Simulation summary

| compound | symmetry | case | functional | remark | result |
|---|---|---|---|---|---|
| amorphous HfO2 on monolayer WS2 | - | S atom (bonded to 3 W at 2.36 to 2.38 Å; 3.2 Å from the defect's centre; 1.4 Å into the monolayer WS2 from the other interface) at an S vacancy (charge -1; spin moment 1 μB; 1.5 Å into the monolayer WS2 from the interface) in a stack | r2SCAN ΔSCF on HSE06+D3(BJ) geometries | atoms' shifts narrowly missed their lab check; one small model of the interface; the mean of any spin-split line | core-level S 2p binding-energy shift (relative to the mean line inside the monolayer WS2 without the defect) -0.61 eV |
| molybdenite (moly disulfide) | P6₃/mmc | defect pair of the molybdenum vacancy and phosphorus on the sulfur site (V_Mo–P_S), 2H polytype, at the measured lattice, charge -3, atom: S with 1 P at 2.08 Å and 2 Mo at 2.42 Å, 1.9 Å from the defect | PBEsol ΔSCF on r2SCAN geometries | such values missed their lab check, which had only other elements; an unsure alignment | core-level S 2p binding-energy shift (relative to the perfect crystal) -0.73 eV |
| Ge (germanium) | - | sulfur-vacancy complex (V_Ge–S_Ge), at the measured lattice, charge 0, atom: S with 3 Ge at 2.42 Å, part of the defect | HSE06 ΔSCF on r2SCAN geometries | such values missed their lab check, which had only other elements; the ground state's spin is unsure; one k-point can split like atoms by about 0.3 eV | core-level S 2p binding-energy shift (relative to S on Ge's site at charge 0) 0.33 eV |